We ran r2SCAN+rVV10 on the reaction H* + H* → H2(g) (recombinative desorption) with one atom from each of two neighbouring top atoms that aren't dimerised (SiH-H and SiH-H) on Si(001)-(2×1):H at an in-plane strain of +1.5% (2.44 nm² cell) and found that its zero-point energy correction to the activation energy is -0.16 eV and its ΔZPE of reaction (to separated products) is -0.14 eV.
When the reaction O-Si(nPr)Cl2* + H → O-SiCl2* + C3H8 (ligand's removal by a hydrogen atom; following O-H* + Si(nPr)Cl3 → O-Si(nPr)Cl2* + HCl; the grafted Si is bonded to one O of the surface) on SiO2(101) surface (α-cristobalite) bearing 4.9 OH/nm² as single silanols (1.63 nm² cell) is calculated with r2SCAN+rVV10, the ZPE correction to the activation barrier, relative to the adsorbed state is 0.05 eV, the difference in zero-point energy between the transition state and the separated reactants is 0.07 eV, the zero-point energy correction to the adsorption energy before reaction is 0.02 eV and the difference in zero-point energy between the separated products and the separated reactants (products minus reactants) is 0.22 eV.